compound, symmetry, theory, remark, mixing energy relative to Si and Sn in the Fd-3m structure [meV per atom]
SnSi, F-43m, DFT-PBEsol, doubtful: it includes the strain energy of another functional's geometry, 140.1
ordered Sn0.875Si0.125, P-43m, GFN1-xTB (tight binding), -, 36.58